formula	symmetry	theory	r2SCAN+rVV10 work of adhesion Wad with Cu(001) [J/m²]	wetting ratio with the copper (001) surface calculated using r2SCAN with the rVV10 van der Waals correction
Y4GaN3	No. 194	r²SCAN+rVV10	3.32	0.81